Simulation summary

Within hybrid DFT (HSE06), Sc₃GaN (P6₃/mmc) is found to have a computed band gap Eg of 0.00 eV.